First-principles data

DFT (PBE) predicts that ordered Ba₀.₅Sr₀.₅ZrO₃ [Fm3̄m] (remark: doubtful) has a directional harmonic mean hole mass ⟨1/mh*⟩⁻¹ of 1.210 m_e.
optB88-vdW predicts that ordered W₀.₅Mo₀.₅SSe [P6̄m2] has a directional harmonic mean hole mass ⟨1/mh*⟩⁻¹ of 0.823 m_e.
DFT (PBE) predicts that ordered Hf₀.₅Ti₀.₅I₄ [P2] (+1% uniaxial strain along [100], other dimensions held) has a directional harmonic mean hole mass ⟨1/mh*⟩⁻¹ of 0.669 m_e.
r2SCAN meta-GGA predicts that Ba₂ZrSnO₆ [Fm3̄m] (remark: doubtful) has a directional harmonic mean hole mass ⟨1/mh*⟩⁻¹ of 1.230 m_e.
DFT-LDA predicts that Pb₂ZrGeO₆ [Amm2] has a directional harmonic mean hole mass ⟨1/mh*⟩⁻¹ of 0.530 m_e.
TASK gives α-sodium cobalt oxide (+2% uniaxial strain along [1-100]) (remark: doubtful: the result may have an error that comes from the set-up or the analysis) a directional harmonic mean hole mass ⟨1/mh*⟩⁻¹ of 4.624 m_e.
TPSS gives AlHf2NbO8 [I-4] a directional harmonic mean hole mass ⟨1/mh*⟩⁻¹ of 2.116 m_e.
PBEsol+D3(BJ) predicts that ordered ZnS₀.₂₅Se₀.₅Te₀.₂₅ [P3m1] has a directional harmonic mean hole mass ⟨1/mh*⟩⁻¹ of 0.270 m_e.
DFT (PBEsol) gives Li3PO4 [I4/mmm] a directional harmonic mean hole mass ⟨1/mh*⟩⁻¹ of 1.402 m_e.
DFT (PBE) gives ordered NaBiS₁.₅Te₀.₅ [Cm] (+1.6% uniaxial strain along [100], other dimensions held) a directional harmonic mean hole mass ⟨1/mh*⟩⁻¹ of 0.728 m_e, an energy relative to the unstrained structure of 0.776 meV per atom and a uniaxial tensile stress (negative in compression) of 0.708 GPa.
GFN1-xTB (tight binding) gives ordered W₀.₇₅Mo₀.₂₅Se₂ [Imm2] (+3% uniaxial strain along [001]) (remark: doubtful) a directional harmonic mean hole mass ⟨1/mh*⟩⁻¹ of 1.258 m_e.
GLLB-SC predicts that cubic barium metatitanate (remark: doubtful) has a directional harmonic mean hole mass ⟨1/mh*⟩⁻¹ of 1.958 m_e.